First-principles data

| formula | space group | case | theory | remark | energy of substitution [eV] |
|---|---|---|---|---|---|
| WVS4 | P-6m2, no. 187 | Ga_V center, 1 in 4 | PET-OMat-S (machine-learned potential) | doubtful: it includes the strain energy of another functional's geometry | 3.26 |